Bi$_{2}$GeTe$_{4}$, two-dimensional crystal, uniaxial strain of +1.6% in the sheet plane, transverse to the shortest primitive vector; DFT-PBE; E$_{vac}$ − E$_{VBM}$ 5.2 eV